r²SCAN on r²SCAN+rVV10 geometries predicts that a surface Hf atom (bonded to 7 O, and to Cl of the adsorbate; 1.5 Å below the adsorbate-free surface's top heavy atom) beside the adsorbed product of the step HfCl3* → HfCl2* + Cl* (earlier: HfCl4 dissociates at its bond to Cl) on bare m-HfO2(-111) surface (adsorbate coverage of 0.76 per nm²) (remark: the product may have lower forms) has a Bader charge on Hf in the ground state of 2.62 e and a Bader atomic charge q(Hf) in the core-hole final state, hole charge counted of 2.74 e.